Calculated properties

Sr₆Pd₃Pt (space group P2₁/m) was studied in DFT-r2SCAN, where its PDOS(E_F) of strontium 4d orbitals per eV per atom of Sr equals 0.39, its PDOS(E_F) of palladium 4d orbitals per eV per atom of Pd equals 0.071 and its PDOS(E_F) of platinum 5d orbitals per eV per atom of Pt equals 0.090. Within DFT-r2SCAN, Mn₅ON₄ (space group Immm) is found to have a PDOS(E_F) of manganese 3d orbitals per eV per atom of Mn of 0.38, a PDOS(E_F) of oxygen 2p orbitals per eV per atom of O of 0.16 and a PDOS(E_F) of nitrogen 2p orbitals per eV per atom of N of 0.22. FeCo₄Al (space group C2/m) was studied in DFT-r2SCAN, where its PDOS(E_F) of iron 3d orbitals per eV per atom of Fe equals 0.25, its PDOS(E_F) of cobalt 3d orbitals per eV per atom of Co equals 0.87 and its PDOS(E_F) of aluminum 3p orbitals per eV per atom of Al equals 0.22. CsK₄Cu₃F₁₂ (space group Im-3) was studied in DFT-r2SCAN, where its PDOS(E_F) of copper 3d orbitals per eV per atom of Cu equals 2.26 and its PDOS(E_F) of fluorine 2p orbitals per eV per atom of F equals 0.65. Ru₂Ir (space group Pnma) was studied in DFT-r2SCAN, where its PDOS(E_F) of ruthenium 4d orbitals per eV per atom of Ru equals 0.76 and its PDOS(E_F) of iridium 5d orbitals per eV per atom of Ir equals 0.60. Within DFT-r2SCAN, Ba2Au4In2Al (space group I4/mmm) is found to have a PDOS(E_F) of barium 5d orbitals per eV per atom of Ba of 0.52, a PDOS(E_F) of gold 5d orbitals per eV per atom of Au of 0.049, a PDOS(E_F) of indium 5s orbitals per eV per atom of In of 0.059, a PDOS(E_F) of indium 5p orbitals per eV per atom of In of 0.67 and a PDOS(E_F) of aluminum 3p orbitals per eV per atom of Al of 0.29. FeIr₃ (space group Cmmm) was studied in DFT-r2SCAN, where its PDOS(E_F) of iron 3d orbitals per eV per atom of Fe equals 0.69 and its PDOS(E_F) of iridium 5d orbitals per eV per atom of Ir equals 0.73. Rb₅Tl₉ (space group P-62m) was studied in DFT-r2SCAN, where its PDOS(E_F) of thallium 6s orbitals per eV per atom of Tl equals 0.071 and its PDOS(E_F) of thallium 6p orbitals per eV per atom of Tl equals 0.52. Within DFT-r2SCAN, Y15Si9C (space group P63mc) is found to have a PDOS(E_F) of yttrium 4d orbitals per eV per atom of Y of 0.78, a PDOS(E_F) of silicon 3p orbitals per eV per atom of Si of 0.12 and a PDOS(E_F) of carbon 2p orbitals per eV per atom of C of 0.14. Sc₃ZrCo₂ (space group Pmc2₁) was studied in DFT-r2SCAN, where its PDOS(E_F) of scandium 3d orbitals per eV per atom of Sc equals 0.78, its PDOS(E_F) of zirconium 4d orbitals per eV per atom of Zr equals 0.91 and its PDOS(E_F) of cobalt 3d orbitals per eV per atom of Co equals 0.55. Within DFT-r2SCAN, Y₂MgRh₅Si₂ (space group P4/mbm) is found to have a PDOS(E_F) of yttrium 4d orbitals per eV per atom of Y of 0.24, a PDOS(E_F) of rhodium 4d orbitals per eV per atom of Rh of 0.20 and a PDOS(E_F) of silicon 3p orbitals per eV per atom of Si of 0.14. Zr₂Pd₉Bi (space group P4/mmm) was studied in DFT-r2SCAN, where its PDOS(E_F) of zirconium 4d orbitals per eV per atom of Zr equals 0.33, its PDOS(E_F) of palladium 4d orbitals per eV per atom of Pd equals 0.17, its PDOS(E_F) of bismuth 6s orbitals per eV per atom of Bi equals 0.020 and its PDOS(E_F) of bismuth 6p orbitals per eV per atom of Bi equals 1.08. ordered LaIn₀.₂Al₀.₈ (space group P4/mmm) was studied in DFT-r2SCAN, where its PDOS(E_F) of lanthanum 5d orbitals per eV per atom of La equals 0.35, its PDOS(E_F) of lanthanum 4f orbitals per eV per atom of La equals 0.048, its PDOS(E_F) of indium 5s orbitals per eV per atom of In equals 0.032, its PDOS(E_F) of indium 5p orbitals per eV per atom of In equals 0.20 and its PDOS(E_F) of aluminum 3p orbitals per eV per atom of Al equals 0.13. CoPd₅Te (space group P4/mmm) was studied in DFT-r2SCAN, where its PDOS(E_F) of cobalt 3d orbitals per eV per atom of Co equals 0.22, its PDOS(E_F) of palladium 4d orbitals per eV per atom of Pd equals 0.26, its PDOS(E_F) of tellurium 5s orbitals per eV per atom of Te equals 0.026 and its PDOS(E_F) of tellurium 5p orbitals per eV per atom of Te equals 0.47. Y₂NbPd₉ (space group P4/mmm) was studied in DFT-r2SCAN, where its PDOS(E_F) of yttrium 4d orbitals per eV per atom of Y equals 0.12, its PDOS(E_F) of niobium 4d orbitals per eV per atom of Nb equals 0.43 and its PDOS(E_F) of palladium 4d orbitals per eV per atom of Pd equals 0.035. Within DFT-r2SCAN, Ca₃Pt₂Si₄ (space group C2/m) is found to have a PDOS(E_F) of calcium 3d orbitals per eV per atom of Ca of 0.21, a PDOS(E_F) of platinum 5d orbitals per eV per atom of Pt of 0.17 and a PDOS(E_F) of silicon 3p orbitals per eV per atom of Si of 0.25. Sr3Bi2F (space group Pnma) was studied in r²SCAN+rVV10, where its PDOS(E_F) of strontium 4d orbitals per eV per atom of Sr equals 0.11, its PDOS(E_F) of bismuth 6s orbitals per eV per atom of Bi equals 0.005, its PDOS(E_F) of bismuth 6p orbitals per eV per atom of Bi equals 0.44 and its PDOS(E_F) of fluorine 2p orbitals per eV per atom of F equals 0.003. Y₃NiZn₂ (space group Pnma) was studied in DFT-r2SCAN, where its PDOS(E_F) of yttrium 4d orbitals per eV per atom of Y equals 0.82, its PDOS(E_F) of nickel 3d orbitals per eV per atom of Ni equals 0.30 and its PDOS(E_F) of zinc 3d orbitals per eV per atom of Zn equals 0.010. Within DFT-r2SCAN, BaMg2 (space group P63/mmc) is found to have a PDOS(E_F) of barium 5d orbitals per eV per atom of Ba of 1.32. Within DFT-r2SCAN, RuO₃ (space group P6₃22) is found to have a PDOS(E_F) of ruthenium 4d orbitals per eV per atom of Ru of 0.59 and a PDOS(E_F) of oxygen 2p orbitals per eV per atom of O of 0.23. Within DFT-r2SCAN, Mn₆ZnP₄ (space group P-6m2) is found to have a PDOS(E_F) of manganese 3d orbitals per eV per atom of Mn of 0.67, a PDOS(E_F) of zinc 3d orbitals per eV per atom of Zn of 0.010 and a PDOS(E_F) of phosphorus 3p orbitals per eV per atom of P of 0.17. Within DFT-r2SCAN, Pd₃GaO₆ (space group Cmmm) is found to have a PDOS(E_F) of palladium 4d orbitals per eV per atom of Pd of 0.51, a PDOS(E_F) of gallium 4s orbitals per eV per atom of Ga of 0.002, a PDOS(E_F) of gallium 4p orbitals per eV per atom of Ga of 0.082 and a PDOS(E_F) of oxygen 2p orbitals per eV per atom of O of 0.23. Sc₂V₄Ga₃N₃ (space group C2/c) was studied in DFT-r2SCAN, where its PDOS(E_F) of scandium 3d orbitals per eV per atom of Sc equals 0.32, its PDOS(E_F) of vanadium 3d orbitals per eV per atom of V equals 0.94, its PDOS(E_F) of gallium 4s orbitals per eV per atom of Ga equals 0.023, its PDOS(E_F) of gallium 4p orbitals per eV per atom of Ga equals 0.12 and its PDOS(E_F) of nitrogen 2p orbitals per eV per atom of N equals 0.085. Mg₅InGa (space group P4/mmm) was studied in DFT-r2SCAN, where its PDOS(E_F) of indium 5s orbitals per eV per atom of In equals 0.083, its PDOS(E_F) of indium 5p orbitals per eV per atom of In equals 0.52, its PDOS(E_F) of gallium 4s orbitals per eV per atom of Ga equals 0.047 and its PDOS(E_F) of gallium 4p orbitals per eV per atom of Ga equals 0.52. Within r²SCAN+rVV10, La₆As₃P₂Te (space group C2/m) is found to have a PDOS(E_F) of lanthanum 5d orbitals per eV per atom of La of 0.31, a PDOS(E_F) of lanthanum 4f orbitals per eV per atom of La of 0.036, a PDOS(E_F) of arsenic 4s orbitals per eV per atom of As of 0.001, a PDOS(E_F) of arsenic 4p orbitals per eV per atom of As of 0.052, a PDOS(E_F) of phosphorus 3p orbitals per eV per atom of P of 0.049 and a PDOS(E_F) of tellurium 5s orbitals per eV per atom of Te of 0.001. Ca₃NpHf₂N₆ (space group C2/m) was studied in DFT-r2SCAN, where its PDOS(E_F) of calcium 3d orbitals per eV per atom of Ca equals 0.072, its PDOS(E_F) of neptunium 6d orbitals per eV per atom of Np equals 0.061, its PDOS(E_F) of neptunium 5f orbitals per eV per atom of Np equals 0.48, its PDOS(E_F) of hafnium 5d orbitals per eV per atom of Hf equals 0.084 and its PDOS(E_F) of nitrogen 2p orbitals per eV per atom of N equals 0.018. Within DFT-r2SCAN, L21 Pd₂HfAl is found to have a PDOS(E_F) of palladium 4d orbitals per eV per atom of Pd of 0.32, a PDOS(E_F) of hafnium 5d orbitals per eV per atom of Hf of 0.91 and a PDOS(E_F) of aluminum 3p orbitals per eV per atom of Al of 0.43. TbFeC₂ (space group Amm2) was studied in DFT-r2SCAN, where its PDOS(E_F) of terbium 5d orbitals per eV per atom of Tb equals 0.035, its PDOS(E_F) of iron 3d orbitals per eV per atom of Fe equals 0.055 and its PDOS(E_F) of carbon 2p orbitals per eV per atom of C equals 0.017. Ni₃Ir (space group Pmmn) was studied in DFT-r2SCAN, where its PDOS(E_F) of nickel 3d orbitals per eV per atom of Ni equals 1.10 and its PDOS(E_F) of iridium 5d orbitals per eV per atom of Ir equals 0.69. Within r²SCAN+rVV10, Cs₂YbInI₆ (space group Fm-3m) is found to have a PDOS(E_F) of ytterbium 5d orbitals per eV per atom of Yb of 0.19, a PDOS(E_F) of ytterbium 4f orbitals per eV per atom of Yb of 2.92, a PDOS(E_F) of indium 5s orbitals per eV per atom of In of 1.49, a PDOS(E_F) of indium 5p orbitals per eV per atom of In of 0.013 and a PDOS(E_F) of iodine 5p orbitals per eV per atom of I of 0.28. Within DFT-r2SCAN, Au₂InGa₂ (space group P6₃/mmc) is found to have a PDOS(E_F) of gold 5d orbitals per eV per atom of Au of 0.078, a PDOS(E_F) of indium 5s orbitals per eV per atom of In of 0.076, a PDOS(E_F) of indium 5p orbitals per eV per atom of In of 0.34, a PDOS(E_F) of gallium 4s orbitals per eV per atom of Ga of 0.081 and a PDOS(E_F) of gallium 4p orbitals per eV per atom of Ga of 0.36. orthorhombic URe₂ was studied in DFT-r2SCAN, where its PDOS(E_F) of uranium 6d orbitals per eV per atom of U equals 0.35, its PDOS(E_F) of uranium 5f orbitals per eV per atom of U equals 1.94 and its PDOS(E_F) of rhenium 5d orbitals per eV per atom of Re equals 0.50.